DFT results

Q: What does HISS give for tetragonal GaZn$_{3}$Ca (I4mm, tetragonal)?
A: The calculated E$_{gap}$ is 0.00 eV.